{"compound": "Nb2W2S7Se", "space_group": "P3m1", "method": "rVV10", "remark": "doubtful: it includes the strain energy of another functional's geometry", "formation enthalpy [eV per atom]": -0.9}